Calculated properties

Q: What does r2SCAN+rVV10 give for the etch step (*O)Si(CH3)3 + HF(g) + H2O(g) → (*O)SiF(CH3)2 + CH4(g) + H2O(g) (HF replacing CH3, with H2O as the proton's relay) on α-cristobalite SiO2(101) surface with 2.4 trimethylsiloxy groups/nm² and 2.4 OH/nm² (1.63 nm² cell)?
A: The lower-bound estimate of the imaginary harmonic frequency at the transition state is 935 cm^-1.